Simulation summary

formula & system & theory & remark & result \\
\hline
O_ad on PtSi(011) (Si termination) & axes b < a < c, the most weakly bound atom of an adsorbed layer of 10.1 O atoms/nm² (8 per cell), with the others left on the surface, most stable site & rev-vdW-DF2 & metastable, as a structure with a displaced host atom lies over 1 eV lower & O vib. freq. (fixed host, min. of 3 modes) 195 cm^-1; O local vibrational mode (LVM) frequency, middle of three, host frozen 242 cm^-1; largest of the three oxygen vibration frequencies in the rigid-lattice approximation 818 cm^-1 \\
β-Si3N4(0001) slab capped with 6.0 OH/nm² and 6.0 NH/nm² & etch step (*N)SiF3 + H2O(g) → *NH + SiF3(OH)(g) (H2O breaking the last Si-N back bond; once the site has reacted with 2 HF), A_cell = 1.50 nm² & HSE06-D3(BJ)//r2SCAN+rVV10 & one edge is a state of the slab's back; the surface is metastable, as it has a lower form & computed Eg of the thin slab before reaction, surface states included 5.02 eV; E_HOMO − E_vac of the slab before reaction -7.11 eV; position of the slab's lowest empty level prior to reaction, with the vacuum level set to zero -2.10 eV; computed E_LUMO − E_HOMO of the reacted thin slab (surface states counted, any gas product removed) 5.05 eV; highest occupied eigenvalue of the reacted slab, referenced to the vacuum level, with no gas-phase products present -6.80 eV; slab LUMO energy vs. vacuum after reaction, with any gas-phase product removed -1.75 eV \\
gaseous Ti(NH2)3⁺ & singlet, cation of: triamidotitanium & ωB97X-D3(BJ) & - & Hirshfeld charge on Ti 0.91 e; Hirshfeld q(NH2) per ligand 0.03 e \\
silicon (100) surface, initially bare with p(2×2) buckled dimers, with 8.5 × 10¹⁴ Br atoms/cm² adsorbed & 1.18 nm² slab cell & HSE06//r2SCAN+rVV10 & a rebuilt layer, which a real surface needn't reach; r2SCAN+rVV10 missed its lab check on level shifts & Ev of the slab's upper half relative to E_vac -6.33 eV; CBM of the slab's upper half vs. vacuum -4.84 eV \\
rutile TiO2 & (101) film strained 50% of the way to the lattice of SnO2, space group P1, the ideal rutile cell's axes & LDA & the same calculation in r2SCAN+rVV10 missed its lab check; its symmetry isn't settled; r2SCAN+rVV10 missed a lab check of how strain shifts anatase's soft mode; undoped rutile TiO2 comes out much too soft & soft-mode wavenumber along a 67 cm^-1; soft-mode wavenumber along b 79 cm^-1; soft-mode frequency along the c axis 67 cm^-1; soft-mode fraction of the ionic dielectric constant along a 0.67; soft-mode fraction of the ionic dielectric constant along b 0.30; soft-mode dielectric strength normalised to the sum over all polar phonons (E ∥ c) 0.85 \\
thermal ALD of Rh on Rh(111) from Rh(EtCp)(CO)2, then H2O2 & doses: 10 Pa for 2 s then 100 Pa for 10 s, with 5 s purges & a mean-field microkinetic model on r2SCAN+rVV10//rev-vdW-DF2 (worse than guessing on published processes) & this model missed its lab check; the model has no sink for the precursor's carbon, so any that stays limits growth; the slab's lower magnetic state isn't used; near this end, the cycles swing, perhaps falsely, and their mean is taken & minimum ALD-window substrate temperature (50–400 °C scanned) 275 °C \\
the reaction BOC(CH3)(CHC(CH3)(O))* → acac* + B* on Cu(111) & acac: acetylacetonate & RPBE//rev-vdW-DF2 & not checked against measurements & reaction energy E_rxn, non-interacting separate adsorbates 2.07 eV \\
vdW trilayer of MoS2 (AbA, bottom), MoS2 (CaC, middle) and WS2 (AcA, top) & bottom-up stacking notation, uppercase anions, strained into a commensurate 1×1 cell & optB86b-vdW & not checked against measurements & lattice parameter a 3.164 Å; per-interface interlayer cohesive energy 25.27 meV Å⁻²; potential step (top vacuum minus bottom vacuum) 93.8 mV; vertical electric polarisation P_2D (upwards taken as positive) 0.831 pC/m \\